DFT results

Crystal  Case  Method  Remark  Result
non-crystalline In–Ga–Zn oxide with [In]:[Ga]:[Zn] = 2:3:1  O atom (bonded to 2 In and 2 Zn at 1.90 to 2.23 Å), defect-free, quenched sample 3  r2SCAN with semicore states  such values missed their lab check; a learned potential made the glass  quadrupole coupling C_Q of ¹⁷O 1.35 MHz
non-crystalline In–Ga–Zn oxide with [In]:[Ga]:[Zn] = 3:2:1  O atom (bonded to 1 In and 2 Ga; 2.83 Å from the defect) at an O vacancy (charge 0; the missing O was bonded to 2 In and 2 Ga; nearest metals Ga at 1.7 Å, Ga at 1.8 Å, In at 2.0 Å, In at 2.4 Å and In at 3.5 Å)  LAK on r2SCAN geometries  such values missed their lab check; a learned potential made the glass; includes a lasting rearrangement of the glass  quadrupole coupling C_Q of ¹⁷O 4.31 MHz
amorphous In-Zn-O with In:Zn = 5:1  O atom (bonded to 4 In at 2.08 to 2.32 Å), defect-free, quenched sample 5  r2SCAN with semicore states  such values missed their lab check; a learned potential made the glass  quadrupole coupling C_Q of ¹⁷O 2.59 MHz
amorphous Ga-Zn-O with Ga:Zn = 2:1  O atom (bonded to 2 Ga and 1 Zn at 1.83 to 1.95 Å), defect-free, quenched sample 3  LAK on r2SCAN geometries  such values missed their lab check; a learned potential made the glass  quadrupole coupling C_Q of ¹⁷O 5.08 MHz
amorphous-phase In2O3  O atom (bonded to 4 In at 2.14 to 2.20 Å), defect-free, quenched sample 5  r2SCAN with semicore states  such values missed their lab check; a learned potential made the glass  quadrupole coupling C_Q of ¹⁷O -1.62 MHz
amorphous In-Ga-O with In:Ga = 1:2  O atom (bonded to 1 In and 2 Ga at 1.82 to 2.15 Å), defect-free, quenched sample 4  LAK on r2SCAN geometries  such values missed their lab check; a learned potential made the glass  quadrupole coupling C_Q of ¹⁷O 4.55 MHz
amorphous In-Zn-O with In:Zn = 1:5  O atom (bonded to 4 Zn; 2.92 Å from the defect) at an O vacancy holding one H (charge -1; as H on metal; the missing O was bonded to 4 Zn; nearest metals Zn at 1.7 Å, Zn at 1.8 Å, Zn at 1.9 Å, Zn at 2.1 Å and Zn at 3.2 Å)  HSE06 on r2SCAN geometries  such values missed their lab check; a learned potential made the glass; it may ionize in a larger cell; metals trap two of the electrons, and in HSE06 such forms are almost never as stable as charge +1  quadrupole coupling C_Q of ¹⁷O -1.40 MHz
amorphous In-Ga-Zn oxide (In:Ga:Zn = 4:1:1)  O atom (bonded to 3 In and 1 Zn; 2.67 Å from the defect) at an O vacancy (charge +2; the missing O was bonded to 4 In; nearest metals In at 2.2 Å, In at 2.5 Å, In at 2.5 Å, In at 2.6 Å and In at 3.1 Å)  LAK on r2SCAN geometries  such values missed their lab check; a learned potential made the glass  quadrupole coupling C_Q of ¹⁷O -1.94 MHz
amorphous In-Ga-Zn oxide (In:Ga:Zn = 1:4:1)  O atom (bonded to 2 Ga and 1 Zn; 4.00 Å from the defect) at an O vacancy (charge 0; the missing O was bonded to 2 Ga and 1 Zn; nearest metals Ga at 1.5 Å, Ga at 1.6 Å, Zn at 2.2 Å, Zn at 3.6 Å and Zn at 3.6 Å)  HSE06 on r2SCAN geometries  such values missed their lab check; a learned potential made the glass  quadrupole coupling C_Q of ¹⁷O 5.91 MHz
amorphous Ga-Zn oxide (Ga:Zn = 1:1)  O atom (bonded to 1 Ga and 3 Zn; 3.24 Å from the defect) at an O vacancy holding one H (charge -1; as H on metal; the missing O was bonded to 1 Ga and 2 Zn; nearest metals Zn at 1.5 Å, Zn at 2.1 Å, Ga at 2.7 Å, Ga at 2.9 Å and Ga at 3.4 Å)  HSE06 on r2SCAN geometries  such values missed their lab check; a learned potential made the glass; metals trap two of the electrons  quadrupole coupling C_Q of ¹⁷O 2.04 MHz
amorphous Ga-Zn-O with Ga:Zn = 5:1  O atom (bonded to 3 Ga and 1 Zn; to 2 Ga and 1 Zn without the defect; 2.72 Å from the defect) at interstitial H (charge -1; as a hydroxyl; nearest metals Ga at 2.4 Å, Ga at 2.5 Å, Ga at 2.5 Å, Ga at 2.6 Å and Zn at 2.6 Å)  r²SCAN  such values missed their lab check; a learned potential made the glass; metals trap two of the electrons; includes a lasting rearrangement of the glass; the sign means little, as η is near 1  quadrupole coupling C_Q of ¹⁷O 2.79 MHz; field-gradient asymmetry η 0.99
amorphous In-Ga-O with In:Ga = 2:1  O atom (bonded to 3 In and 1 Ga; 2.54 Å from the defect) at an O vacancy holding two H (charge 0; as two H on metals; the missing O was bonded to 2 In and 1 Ga; nearest metals Ga at 1.9 Å, In at 2.0 Å, In at 2.1 Å, In at 3.4 Å and In at 3.8 Å)  HSE06 on r2SCAN geometries  such values missed their lab check; a learned potential made the glass; the structure isn't a minimum in HSE06; includes a lasting rearrangement of the glass  quadrupole coupling C_Q of ¹⁷O -2.29 MHz
non-crystalline In–Ga–Zn oxide with [In]:[Ga]:[Zn] = 1:3:6  O atom (bonded to 1 Ga and 2 Zn; to 2 Ga and 1 Zn without the defect; 1.93 Å from the defect) at an O vacancy (charge +2; the missing O was bonded to 1 Ga and 3 Zn; nearest metals Zn at 2.2 Å, Ga at 2.3 Å, Zn at 2.5 Å, Zn at 2.6 Å and Ga at 3.1 Å)  r²SCAN  such values missed their lab check; a learned potential made the glass; includes a lasting rearrangement of the glass  quadrupole coupling C_Q of ¹⁷O -4.95 MHz; field-gradient asymmetry η 0.55
amorphous In-Zn oxide (In:Zn = 2:1)  O atom (bonded to 2 In and 2 Zn; 3.70 Å from the defect) at interstitial H (charge -1; as H on metal; nearest metals Zn at 1.6 Å, Zn at 2.2 Å, Zn at 2.7 Å, In at 2.8 Å and Zn at 3.0 Å)  LAK on r2SCAN geometries  such values missed their lab check; a learned potential made the glass; usually not the lowest form at this charge; includes a lasting rearrangement of the glass  quadrupole coupling C_Q of ¹⁷O -2.34 MHz
amorphous Ga-Zn-O with Ga:Zn = 1:5  O atom (bonded to 2 Ga and 1 Zn at 1.86 to 2.06 Å), defect-free, quenched sample 7  r2SCAN with semicore states  such values missed their lab check; a learned potential made the glass  quadrupole coupling C_Q of ¹⁷O 4.70 MHz
amorphous In-Ga-O with In:Ga = 1:1  O atom (bonded to 2 In and 1 Ga; 3.37 Å from the defect) at an O vacancy (charge 0; the missing O was bonded to 3 Ga; nearest metals Ga at 1.4 Å, Ga at 1.9 Å, Ga at 2.3 Å, In at 3.4 Å and Ga at 3.7 Å)  HSE06 on r2SCAN geometries  such values missed their lab check; a learned potential made the glass  quadrupole coupling C_Q of ¹⁷O 5.55 MHz
non-crystalline In–Ga–Zn oxide with [In]:[Ga]:[Zn] = 3:1:1  O atom (bonded to 2 In and 2 Zn; 2.98 Å from the defect) at an O vacancy (charge +2; the missing O was bonded to 2 In and 2 Zn; nearest metals Zn at 2.2 Å, In at 2.5 Å, Zn at 2.6 Å, In at 2.7 Å and Zn at 3.6 Å)  HSE06 on r2SCAN geometries  such values missed their lab check; a learned potential made the glass  quadrupole coupling C_Q of ¹⁷O 3.49 MHz
amorphous In-Ga-Zn oxide (In:Ga:Zn = 5:1:6)  O atom (bonded to 2 In and 1 Zn at 1.82 to 2.10 Å), defect-free, quenched sample 5  LAK on r2SCAN geometries  such values missed their lab check; a learned potential made the glass  quadrupole coupling C_Q of ¹⁷O 3.68 MHz
amorphous Ga2O3  O atom (bonded to 3 Ga at 1.85 to 1.89 Å) (the lower in coupling of 2 such), defect-free, quenched sample 8  r2SCAN with semicore states  such values missed their lab check; a learned potential made the glass  quadrupole coupling C_Q of ¹⁷O 6.28 MHz
melt-quenched amorphous InGaZnO4 (quench rate 3 K/ps)  O atom (bonded to 2 In and 2 Ga at 1.83 to 2.39 Å), defect-free, quenched sample 6  LAK on r2SCAN geometries  such values missed their lab check; a learned potential made the glass  quadrupole coupling C_Q of ¹⁷O -3.14 MHz
amorphous In-Zn oxide (In:Zn = 1:2)  O atom (bonded to 1 In and 3 Zn; 2.98 Å from the defect) at an O vacancy holding one H (charge -1; as H on metal; the missing O was bonded to 2 In and 2 Zn; nearest metals In at 1.9 Å, Zn at 2.1 Å, Zn at 2.1 Å, In at 2.2 Å and Zn at 3.5 Å)  LAK on r2SCAN geometries  such values missed their lab check; a learned potential made the glass; it may ionize in a larger cell; metals trap two of the electrons, and in HSE06 such forms are almost never as stable as charge +1; the sign means little, as η is near 1  quadrupole coupling C_Q of ¹⁷O -1.61 MHz
non-crystalline In–Ga–Zn oxide with [In]:[Ga]:[Zn] = 2:1:2  O atom (bonded to 2 In, 1 Ga and 1 Zn; 3.81 Å from the defect) at interstitial H (charge -1; as a hydroxyl; nearest metals In at 2.7 Å, Zn at 2.7 Å, Zn at 2.7 Å, Ga at 2.9 Å and Zn at 3.0 Å)  LAK on r2SCAN geometries  such values missed their lab check; a learned potential made the glass; metals trap two of the electrons, and in HSE06 such forms are almost never as stable as charge +1; includes a lasting rearrangement of the glass  quadrupole coupling C_Q of ¹⁷O -2.10 MHz
non-crystalline In–Ga–Zn oxide with [In]:[Ga]:[Zn] = 2:1:3  O atom (bonded to 1 Ga and 3 Zn; 2.23 Å from the defect) at an O vacancy (charge +2; the missing O was bonded to 1 In and 3 Zn; nearest metals Zn at 1.9 Å, Zn at 2.1 Å, In at 2.5 Å, Zn at 2.6 Å and Zn at 3.1 Å)  HSE06 on r2SCAN geometries  such values missed their lab check; a learned potential made the glass  quadrupole coupling C_Q of ¹⁷O -2.55 MHz
amorphous Ga-Zn-O with Ga:Zn = 1:2  O atom (bonded to 4 Zn; 3.73 Å from the defect) at an O vacancy holding two H (charge +2; as one H on metal and a hydroxyl; the missing O was bonded to 1 Ga and 3 Zn; nearest metals Ga at 1.7 Å, Zn at 2.3 Å, Zn at 2.8 Å, Zn at 3.0 Å and Zn at 3.4 Å)  r²SCAN  such values missed their lab check; a learned potential made the glass  quadrupole coupling C_Q of ¹⁷O 3.85 MHz; field-gradient asymmetry η 0.12